* Tl5SbO5 (Cmc2_1): r2SCAN shifted to the HSE06 gap n (E ∥ a, λ = 589 nm) 2.80, refractive index at 589 nm for light polarized along b 2.84, n_c(589 nm) 2.77
* Rb4Cd3Cl10 (I4/mmm): r2SCAN+rVV10 shifted to the HSE06 gap n(E ⊥ c) at 589 nm 1.74, n_c(589 nm) 1.75
* CuGaBrCl3 (P1): r2SCAN+rVV10 shifted to the HSE06 gap RI at 589 nm (vibration direction 25° from a) 1.85, n (λ = 589 nm, E at 31° to b) 1.87, n (λ = 589 nm, E at 67° to b) 1.91
* Bi(HSeO3)(SeO3) (Cmc2_1): r2SCAN shifted to the HSE06 gap with spin–orbit coupling n (E ∥ a, λ = 589 nm) 2.01, refractive index at 589 nm for light polarized along b 1.85, n_c(589 nm) 1.91
* Rb2PaI5F (I4mm): r2SCAN+rVV10 shifted to the HSE06 gap n(E ⊥ c) at 589 nm 1.84, n_c(589 nm) 1.81
* CsH2Br3 (C2/c): r2SCAN+rVV10 shifted to the HSE06 gap refractive index at 589 nm nearly normal to the ab plane 1.66, refractive index at 589 nm for light polarized along b 1.84, RI at 589 nm (vibration direction 6° from a) 1.90
* ordered Mg0.5Zn0.5S (P-4m2): r2SCAN shifted to the HSE06 gap n(E ⊥ c) at 589 nm 2.20, n_c(589 nm) 2.18
* Ba3Sc2TeO9 (P6_3mc): r2SCAN shifted to the HSE06 gap n(E ⊥ c) at 589 nm 1.98, n_c(589 nm) 1.97